Calculated properties

compound  case  functional  net spin moment of the cell [μB]  largest spin moment on one atom [μB]
B1 sodium iodide  Te substitutional on I (Te_I), 12.5% Te-doped  WC  1  0.711